compound & functional & remark & result \\
\hline
one adsorbed silver atom at a step with a triangular microfacet (B type) on the (0001) surface of zinc & r2SCAN+rVV10 & this method missed its lab check on barriers & hopping barrier on the upper terrace 0.011 eV; hopping barrier along the step's foot 0.297 eV; barrier for descending the step by a hop, from its upper edge 0.072 eV; Ehrlich-Schwoebel barrier by a hop (descent saddle less terrace saddle) -0.089 eV; barrier for descending the step by exchange, from its upper edge 0.013 eV; Ehrlich-Schwoebel barrier by exchange (descent saddle less terrace saddle) -0.148 eV \\
a single Ir adatom at an A step (with a square microfacet) of Re(0001) & RPBE & the same calculation in r2SCAN+rVV10 missed its lab check on barriers & hopping barrier on the upper terrace 0.636 eV; hopping barrier along the step's foot 1.316 eV; barrier for descending the step by a hop, from its upper edge 0.877 eV; Ehrlich-Schwoebel barrier by a hop (descent saddle less terrace saddle) -0.034 eV; barrier for descending the step by exchange, from its upper edge 0.818 eV; Ehrlich-Schwoebel barrier by exchange (descent saddle less terrace saddle) -0.093 eV \\
one adsorbed hafnium atom at a step with a triangular microfacet (B type) on the (111) surface of gold & r2SCAN+rVV10 & this method missed its lab check on barriers; it may sink or react before it hops & hopping barrier on the upper terrace 0.088 eV \\
single Al adatom at an Sb-substituted A-type step of Al(111), with every second edge atom replaced by Sb & r2SCAN+rVV10 & this method missed its lab check on barriers; the adatom is metastable, as it's lower once it enters or rearranges the surface; the added element's arrangement is assumed & hopping barrier on the upper terrace 0.048 eV; hopping barrier along the step's foot 0.265 eV; barrier for descending the step by a hop, from its upper edge 0.452 eV; Ehrlich-Schwoebel barrier by a hop (descent saddle less terrace saddle) 0.590 eV; barrier for descending the step by exchange, from its upper edge 0.022 eV; Ehrlich-Schwoebel barrier by exchange (descent saddle less terrace saddle) 0.160 eV \\
Pd/Rh(100), single adatom at a close-packed step & RPBE & the same calculation in r2SCAN+rVV10 missed its lab check on barriers & hopping barrier on the upper terrace 0.692 eV; hopping barrier along the step's foot 0.438 eV; barrier for descending the step by a hop, from its upper edge 0.900 eV; Ehrlich-Schwoebel barrier by a hop (descent saddle less terrace saddle) 0.223 eV; barrier for descending the step by exchange, from its upper edge 1.263 eV; Ehrlich-Schwoebel barrier by exchange (descent saddle less terrace saddle) 0.585 eV \\
Fe monomer at an A step (square microfacet) on Hf(0001) & RPBE & the same calculation in r2SCAN+rVV10 missed its lab check on barriers; the program warned about an electronic state; functionals disagree on its spin; the slab's magnetism may be an artefact & hopping barrier on the upper terrace 0.167 eV; hopping barrier along the step's foot 0.727 eV; barrier for descending the step by a hop, from its upper edge 0.449 eV; Ehrlich-Schwoebel barrier by a hop (descent saddle less terrace saddle) 0.167 eV; barrier for descending the step by exchange, from its upper edge 0.449 eV; Ehrlich-Schwoebel barrier by exchange (descent saddle less terrace saddle) 0.167 eV \\
Cu/Pd(100), single adatom at a close-packed step & r2SCAN+rVV10 & this method missed its lab check on barriers; the slab's magnetism may be an artefact & hopping barrier on the upper terrace 0.747 eV; hopping barrier along the step's foot 0.526 eV; barrier for descending the step by a hop, from its upper edge 1.006 eV; Ehrlich-Schwoebel barrier by a hop (descent saddle less terrace saddle) 0.319 eV; barrier for descending the step by exchange, from its upper edge 0.744 eV; Ehrlich-Schwoebel barrier by exchange (descent saddle less terrace saddle) 0.058 eV \\
one adsorbed aluminum atom at a step with a triangular microfacet (B type) on the (111) surface of silver & PBEsol & the same calculation in r2SCAN+rVV10 missed its lab check on barriers; the adatom is metastable, as it's lower once it enters or rearranges the surface & hopping barrier on the upper terrace 0.051 eV; hopping barrier along the step's foot 0.294 eV; barrier for descending the step by a hop, from its upper edge 0.460 eV; Ehrlich-Schwoebel barrier by a hop (descent saddle less terrace saddle) 0.391 eV; barrier for descending the step by exchange, from its upper edge 0.008 eV; Ehrlich-Schwoebel barrier by exchange (descent saddle less terrace saddle) -0.061 eV \\
In monomer at an A step (square microfacet) on Cu(111) & PBEsol & the same calculation in r2SCAN+rVV10 missed its lab check on barriers & hopping barrier on the upper terrace 0.032 eV; hopping barrier along the step's foot 0.157 eV; barrier for descending the step by a hop, from its upper edge 0.278 eV; Ehrlich-Schwoebel barrier by a hop (descent saddle less terrace saddle) 0.247 eV; barrier for descending the step by exchange, from its upper edge 0.408 eV; Ehrlich-Schwoebel barrier by exchange (descent saddle less terrace saddle) 0.377 eV \\
Sb monomer at an A step (square microfacet) on Pt(111) & PBEsol & the same calculation in r2SCAN+rVV10 missed its lab check on barriers & hopping barrier on the upper terrace 0.272 eV; hopping barrier along the step's foot 0.672 eV; barrier for descending the step by a hop, from its upper edge 0.614 eV; Ehrlich-Schwoebel barrier by a hop (descent saddle less terrace saddle) 0.190 eV; barrier for descending the step by exchange, from its upper edge 0.597 eV; Ehrlich-Schwoebel barrier by exchange (descent saddle less terrace saddle) 0.173 eV \\